{"compound": "SiC", "space_group": "Pm", "system": "oxygen atom occupying a carbon lattice site (O_C) (site 2 of 6), 1-in-12 replacement", "method": "GFN1-xTB (tight binding)", "density of electronic states g(E) within roughly 0.4 eV on either side of the Fermi level [states/eV per atom]": 0.085}
{"compound": "Nb2InC MAX phase", "system": "neutral indium vacancy (V_In), 32-atom supercell, referenced to the pure elements", "method": "r2SCAN meta-GGA", "remark": "doubtful: it includes the strain energy of another functional's geometry", "E_f [eV]": 2.23}
{"compound": "HfSn3O8(010) slab", "space_group": "Cmmm", "system": "10.3 Å thick", "method": "GGA-PBE", "average distance from each atom to its closest neighbor [Å]": 2.038, "z_max − z_min of the slab's atomic positions [Å]": 9.568, "shortest interatomic distance [Å]": 1.964}
{"compound": "chalcopyrite CuInSe2(110) slab", "system": "6.1 Å thick", "method": "PET-OMAD-S (machine-learned potential)", "γ_surf [J/m²]": 0.35}
{"compound": "galena (PbS)", "system": "(001)-oriented surface, 14.9 Å thick", "method": "HSE06 hybrid DFT", "calculated E_gap [eV]": 1.37, "experimental value": "bulk PbS (cubic, Fm-3m): band gap = 0.41 eV (298 K)"}
{"compound": "wurtzite GaP(11-20) slab", "system": "7.7 Å thick", "method": "PET-OMat-S+D3(BJ) (machine-learned potential)", "γ_surf [J/m²]": 0.93, "experimental value": "GaP (F-43m): surface energy = 0.94 J/m² ((110) face, fracture energy, fracture experiments)"}
{"compound": "Ge3Si(11-20) slab", "space_group": "R3m", "system": "film thickness: 12.0 Å, termination: H", "method": "GGA-PBE", "centre-to-centre vertical distance between the film's highest and lowest atoms other than hydrogen [Å]": 10.05, "smallest separation between two non-hydrogen atoms [Å]": 2.406}
{"compound": "TaSe2", "space_group": "P63/mmc", "system": "nanosheet, 1-layer slab", "method": "PBE+D3(BJ)", "cleavage energy Ecl [J/m²]": 0.55}
{"compound": "Y2AlSnGe2(100) slab", "space_group": "C2/m", "system": "10.4 Å thick", "method": "AM05", "density of electronic states g(E) within roughly 0.2 eV on either side of the Fermi level [states/eV per atom]": 0.471}
{"compound": "BiAs2SbSe3Te3", "system": "nanosheet", "method": "GGA-PBEsol", "harmonic mean of the directional hole effective masses [m_0]": 0.353, "enthalpy of mixing from the two-dimensional end members Bi3SbSe3Te3 and As3SbSe3Te3 of the same structure type [meV atom⁻¹]": 6.214}
{"compound": "VSe2", "space_group": "P-3m1", "system": "antimony atom occupying a selenium lattice site (Sb_Se), +1.5% biaxial strain in the (0001) plane, 1/16 doping", "method": "DFT-LDA", "density of electronic states g(E) within roughly 0.4 eV on either side of the Fermi level [states/eV per atom]": 0.723, "electron spin polarization in an energy window around EF [%]": 2.98, "highest spin moment of any atom [μB]": 0.675}
{"compound": "WMoTe4", "space_group": "Pmmn", "system": "nanosheet, 1-layer slab", "method": "DFT-LDA", "IP [eV]": 5.10}
{"compound": "LaCuOSe(100) slab", "space_group": "P4/nmm", "system": "8.0 Å thick", "method": "GGA-PBE", "E_vac − E_CBM [eV]": 2.02}
{"compound": "VN", "space_group": "P63/mmc", "method": "GGA-PBE", "formation energy [eV per atom]": -1.12, "experimental value": "VN (face centred cubic, Fm-3m): formation enthalpy = -218 kJ/mol, or -1.13 eV/atom"}
{"compound": "akimotoite (MgSiO3)", "space_group": "R-3", "system": "(10-11)-oriented surface, 8.0 Å thick", "method": "PBE+D3", "IP [eV]": 5.48}
{"compound": "CrMo3C2N2", "space_group": "P-3m1", "system": "oxygen atom occupying a nitrogen lattice site (O_N), 1-in-8 replacement", "method": "r2SCAN meta-GGA", "remark": "doubtful", "density of electronic states g(E) within roughly 0.4 eV on either side of the Fermi level [states/eV per atom]": 0.338}